DFT results

When pyrochlore Y2Hf2O7 in Fd-3m, no. 227 is calculated with HSE, the computed least direct gap is 4.80 eV and the computed band gap with spin-orbit coupling is 4.72 eV.